Computed values

CaCe2K3O6 in C2/m was studied in r2SCAN+U, where its shear modulus equals 42.6 GPa, its Young's modulus equals 108 GPa, its Poisson ratio equals 0.27, its density equals 4.35 g/cm³, its hydrostatic bulk modulus equals 75.3 GPa and its universal anisotropy index equals 0.45.
Within DFT (r2SCAN), TiV2Pd in P42/mmc is found to have a shear modulus of 73.8 GPa, a Young's modulus of 189 GPa, a Poisson ratio of 0.28, a density of 7.30 g/cm³, a hydrostatic bulk modulus of 146 GPa and a universal anisotropy index of 0.33.
AsLa6Sb3Se2 in C2/m was studied in r2SCAN+rVV10, where its shear modulus equals 36.9 GPa, its Young's modulus equals 93.2 GPa, its Poisson ratio equals 0.26, its density equals 6.27 g/cm³, its hydrostatic bulk modulus equals 65.0 GPa and its universal anisotropy index equals 1.5.
Within DFT (r2SCAN), AlB6Cr2 in P6/mmm is found to have a shear modulus of 186 GPa, a Young's modulus of 441 GPa, a Poisson ratio of 0.19, a density of 4.58 g/cm³, a hydrostatic bulk modulus of 230 GPa and a universal anisotropy index of 0.44.
CrFe11Si4 in R-3m was studied in DFT (r2SCAN), where its shear modulus equals 73.9 GPa, its Young's modulus equals 196 GPa, its Poisson ratio equals 0.33, its density equals 7.28 g/cm³, its hydrostatic bulk modulus equals 187 GPa and its universal anisotropy index equals 3.8.
Within r2SCAN+rVV10, SbTe5Y5 in C2/m is found to have a shear modulus of 33.3 GPa, a Young's modulus of 82.8 GPa, a Poisson ratio of 0.24, a density of 5.80 g/cm³, a hydrostatic bulk modulus of 53.4 GPa and a universal anisotropy index of 1.4.
Within r2SCAN+rVV10, ordered K0.8Na0.2I in R-3m is found to have a shear modulus of 7.5 GPa, a Young's modulus of 19.3 GPa, a Poisson ratio of 0.28, a density of 3.31 g/cm³, a hydrostatic bulk modulus of 14.8 GPa and a universal anisotropy index of 2.3.
CuNiSn2 in P-3m1 was studied in DFT (r2SCAN), where its shear modulus equals 46.5 GPa, its Young's modulus equals 122 GPa, its Poisson ratio equals 0.31, its density equals 8.43 g/cm³, its hydrostatic bulk modulus equals 107 GPa and its universal anisotropy index equals 0.81.
AsNi2PdTe in P21/m was studied in DFT (r2SCAN), where its shear modulus equals 31.5 GPa, its Young's modulus equals 82.9 GPa, its Poisson ratio equals 0.32, its density equals 8.42 g/cm³, its hydrostatic bulk modulus equals 71.5 GPa and its universal anisotropy index equals 0.75.
Within r2SCAN+rVV10, BiIn2Te in R-3m is found to have a shear modulus of 20.4 GPa, a Young's modulus of 54.1 GPa, a Poisson ratio of 0.32, a density of 7.90 g/cm³, a hydrostatic bulk modulus of 50.9 GPa and a universal anisotropy index of 1.1.
YScGa3 in Cmcm was studied in DFT (r2SCAN), where its shear modulus equals 59.2 GPa, its Young's modulus equals 143 GPa, its Poisson ratio equals 0.21, its density equals 5.54 g/cm³, its hydrostatic bulk modulus equals 80.0 GPa and its universal anisotropy index equals 0.22.
Within DFT (r2SCAN), FeHf4Ni in I422 is found to have a shear modulus of 28.7 GPa, a Young's modulus of 79.9 GPa, a Poisson ratio of 0.39, a density of 12.7 g/cm³, a hydrostatic bulk modulus of 126 GPa and a universal anisotropy index of 3.0.
Within DFT (r2SCAN), N2TiY in R-3m is found to have a shear modulus of 156 GPa, a Young's modulus of 379 GPa, a Poisson ratio of 0.21, a density of 5.83 g/cm³, a hydrostatic bulk modulus of 221 GPa and a universal anisotropy index of 0.04.
Within DFT (r2SCAN), Au3CuTi4 in P4mm is found to have a shear modulus of 67.2 GPa, a Young's modulus of 176 GPa, a Poisson ratio of 0.31, a density of 10.8 g/cm³, a hydrostatic bulk modulus of 154 GPa and a universal anisotropy index of 1.1.
Within DFT (r2SCAN), Ti3RhN in Cmcm is found to have a shear modulus of 96.0 GPa, a Young's modulus of 248 GPa, a Poisson ratio of 0.29, a density of 6.47 g/cm³, a hydrostatic bulk modulus of 201 GPa and a universal anisotropy index of 0.26.
V2CoRh3 in Cmmm was studied in DFT (r2SCAN), where its shear modulus equals 119 GPa, its Young's modulus equals 304 GPa, its Poisson ratio equals 0.27, its density equals 9.93 g/cm³, its hydrostatic bulk modulus equals 224 GPa and its universal anisotropy index equals 0.66.
BaCr2Nb2O11 in C2 was studied in r2SCAN+U, where its shear modulus equals 33.1 GPa, its Young's modulus equals 79.2 GPa, its Poisson ratio equals 0.20, its density equals 4.06 g/cm³, its hydrostatic bulk modulus equals 42.4 GPa and its universal anisotropy index equals 0.16.
Ca3P4Pd2 in C2/m was studied in DFT (r2SCAN), where its shear modulus equals 46.0 GPa, its Young's modulus equals 117 GPa, its Poisson ratio equals 0.27, its density equals 4.36 g/cm³, its hydrostatic bulk modulus equals 79.8 GPa and its universal anisotropy index equals 0.57.
Within r2SCAN+rVV10, C2H10AlB5N2O10 in Pc is found to have a shear modulus of 22.1 GPa, a Young's modulus of 56.0 GPa, a Poisson ratio of 0.27, a density of 1.85 g/cm³, a hydrostatic bulk modulus of 33.4 GPa and a universal anisotropy index of 3.0.
Within DFT (r2SCAN), antiperovskite CInNd3 is found to have a shear modulus of 49.7 GPa, a Young's modulus of 120 GPa, a Poisson ratio of 0.21, a density of 6.87 g/cm³, a hydrostatic bulk modulus of 67.8 GPa and a universal anisotropy index of 0.00.
Within DFT (r2SCAN), CuPS in Pnma is found to have a shear modulus of 43.8 GPa, a Young's modulus of 113 GPa, a Poisson ratio of 0.29, a density of 4.05 g/cm³, a hydrostatic bulk modulus of 87.4 GPa and a universal anisotropy index of 0.94.
Mg2Pd4CuSb in R-3m was studied in DFT (r2SCAN), where its shear modulus equals 28.2 GPa, its Young's modulus equals 78.7 GPa, its Poisson ratio equals 0.40, its density equals 8.75 g/cm³, its hydrostatic bulk modulus equals 126 GPa and its universal anisotropy index equals 11.
InNb6Sn in Amm2 was studied in DFT (r2SCAN), where its shear modulus equals 62.3 GPa, its Young's modulus equals 166 GPa, its Poisson ratio equals 0.33, its density equals 8.76 g/cm³, its hydrostatic bulk modulus equals 160 GPa and its universal anisotropy index equals 0.76.
CaIn3Zn in I4mm was studied in DFT (r2SCAN), where its shear modulus equals 28.0 GPa, its Young's modulus equals 70.9 GPa, its Poisson ratio equals 0.26, its density equals 6.04 g/cm³, its hydrostatic bulk modulus equals 49.9 GPa and its universal anisotropy index equals 0.23.